O2 on Ru(0001), with oxygen at 3/4 ML was studied in BEEF-vdW (Quantum ESPRESSO), where its barrier to O2 dissociation equals 0.43 eV, its dissociative adsorption energy of O2 equals -2.91 eV and its initial work function before O2 adsorbs equals 6.67 eV. a-Ti0.50(Si,Ge)0.50/Si0.5Ge0.5 interface model 1 with B_Ge in plane 3 (site 3, first shell of 2 Ge and 2 Si) was studied in r2SCAN (our DFT code, unrelaxed), where its segregation energy E_seg from the bulk equals -0.32 eV and its ΔSBH for electrons equals 0.645 eV. sample 15 of the contact of amorphous Ti0.50Si0.50 on silicon with Si replaced by As at plane 4, site 4 (4 Si neighbours) was studied in HSE06 + spin-orbit coupling, where its segregation energy E_seg from the bulk equals -0.61 eV and its ΔSBH for electrons equals -0.817 eV. a (11-24) boundary between ruthenium grains with interstitial carbon impurities in cavities 2 and 3 was studied in r2SCAN (CP2K, on a learned potential's structure, transmission mesh ang: 130), where its specific GB resistivity γ equals 0.65 fΩ m².